First-principles data

Task: estimate the TM result for the (010) facet of BeHgS$_2$ (Pmn2$_1$, No. 31) (film 22.9 angstroms in thickness).
Answer: ionisation energy 5.44 eV

Task: estimate the DFT (PBEsol) result for the (101) facet of ordered Ba$_{0.8}$Ca$_{0.2}$F$_2$ (I4/m, No. 87) (film 10.2 angstroms in thickness).
Answer: ionisation energy 7.05 eV

Q: What does HSE06 hybrid DFT give for the (010) facet of Ca$_5$MgS$_6$ (C2/m, No. 12) (film 5.9 angstroms in thickness)?
A: The ionisation energy is 4.50 eV.

Q: What does DFT-LDA give for the (11-20) facet of Ca$_2$AuO$_2$Br (R-3m, No. 166) (film 9.4 angstroms in thickness)?
A: The ionisation energy is 4.58 eV.

Q: What does r2SCAN+D3(BJ) give for the (001) surface of alpha-NaVO3 (C2/c) (11.1 Å film)?
A: The ionisation energy is 7.10 eV.

Task: estimate the r2SCAN meta-GGA result for the (010) surface of Ca2O2Cl3 (C2/m) (8.0 Å film).
Answer: ionisation energy 6.24 eV

Q: What does HSEsol give for the (010) facet of BaSrCrO$_4$ (P2$_1$/m, No. 11) (film 11.5 angstroms in thickness)?
A: The ionisation energy is 4.78 eV.

Q: What does DFT-LDA give for the (010) facet of ScIn$_2$N$_3$ (Immm, No. 71) (film 9.3 angstroms in thickness)?
A: The ionisation energy is 4.51 eV.

Task: estimate the r2SCAN meta-GGA result for the (110) surface of Ta2S3 (P21/m) (8.6 Å film).
Answer: ionisation energy 3.40 eV

Task: estimate the r2SCAN meta-GGA result for the (100) facet of BeTl$_2$SiTe$_4$ (I-42m, No. 121) (film 12.5 angstroms in thickness).
Answer: ionisation energy 5.57 eV

Task: estimate the N12-SX result for the (11-20) surface of HgSbP (P3m1) (3.8 Å film) (remark: doubtful: this k-mesh is coarse for a metal).
Answer: ionisation energy 4.79 eV

Task: estimate the r2SCAN meta-GGA result for the I$_\text{Br}$ defect in a sheet of C$_3$NH$_5$Br (16.7% I-doped) (remark: doubtful).
Answer: ionisation energy 6.70 eV

Q: What does TASK give for the (100) facet of germanium oxide (Pnma, No. 62) (film 4.8 angstroms in thickness)?
A: The ionisation energy is 7.62 eV.

Task: estimate the r2SCAN+rVV10 result for the (010) facet of iron(II) pyrophosphate (C2/m, No. 12) (film 4.0 angstroms in thickness).
Answer: ionisation energy 4.71 eV

Task: estimate the TASK result for an atomically thin sheet of ordered In$_{0.5}$Ga$_{0.5}$Se$_{0.5}$Te$_{0.5}$ (P3m1, No. 156) (N = 3 layers) (remark: doubtful).
Answer: ionisation energy 5.51 eV

Task: estimate the HSE03 result for the (110) facet of BeCdO$_2$ (I-42d, No. 122) (film 8.2 angstroms in thickness).
Answer: ionisation energy 6.53 eV

Q: What does r2SCAN+D4 give for the (100) facet of bismuth fluoride (Pnma, No. 62) (film 16.3 angstroms in thickness)?
A: The ionisation energy is 7.52 eV.

Task: estimate the r2SCAN meta-GGA result for the (110) facet of rock-salt lead(II) telluride (film 11.4 angstroms in thickness).
Answer: ionisation energy 4.68 eV
As measured, PbTe (Fm-3m) has an ionisation energy of 5 eV (photoemission threshold).

Task: estimate the HSE06 hybrid DFT result for the (100) facet of dibarium trisilicate (P2$_1$/c, No. 14) (film 12.4 angstroms in thickness).
Answer: ionisation energy 6.42 eV

Q: What does HSE06 hybrid DFT give for the (001) facet of Mg$_3$SSe$_2$ (Immm, No. 71) (film 11.4 angstroms in thickness)?
A: The ionisation energy is 5.59 eV.

Task: estimate the AM05 result for the (100) facet of Na$_2$LiPSe$_4$ (I-4, No. 82) (film 3.6 angstroms in thickness).
Answer: ionisation energy 5.17 eV

Task: estimate the r2SCAN meta-GGA result for an atomically thin sheet of Hf$_2$TiSe$_6$.
Answer: ionisation energy 5.75 eV

Task: estimate the r2SCAN+D3(BJ) result for the (100) facet of Cs$_2$ReFBr$_5$ (I4mm, No. 107) (film 7.5 angstroms in thickness) (remark: not the ground state).
Answer: ionisation energy 5.89 eV

Task: estimate the r2SCAN+D3(BJ)-ATM result for the (100) surface of ZrSnS4 (P21) (18.7 Å film).
Answer: ionisation energy 6.75 eV

Task: estimate the WC result for the (010) facet of aluminium oxide (P2$_1$/c, No. 14) (film 12.0 angstroms in thickness).
Answer: ionisation energy 7.31 eV

Task: estimate the optB86b-vdW result for the (100) surface of MgAg2GeSe4 (I-4) (14.8 Å film).
Answer: ionisation energy 6.06 eV

Task: estimate the DFT (PBEsol) result for the (001) surface of Ca3CrN3 (Cmcm) (7.5 Å film).
Answer: ionisation energy 3.07 eV

Task: estimate the GAM result for the (11-20) facet of TlMnAsI$_6$ (P312, No. 149) (film 3.7 angstroms in thickness).
Answer: ionisation energy 5.80 eV

Q: What does r2SCAN meta-GGA give for the (11-20) facet of ordered Mg$_{0.25}$Hg$_{0.25}$Zn$_{0.5}$Te (P3m1, No. 156) (film 6.6 angstroms in thickness)?
A: The ionisation energy is 5.63 eV.

Q: What does DFT-LDA give for a (10-10) surface slab of caesium bromide (≈13-Å-thick layer)?
A: The ionisation energy is 4.75 eV.

Task: estimate the HSE12 result for the (010) facet of CaAgSb (Pnma, No. 62) (film 9.1 angstroms in thickness).
Answer: ionisation energy 3.96 eV

Q: What does TASK give for the (001) facet of pyrite-type SnN$_2$ (film 12.7 angstroms in thickness)?
A: The ionisation energy is 3.90 eV.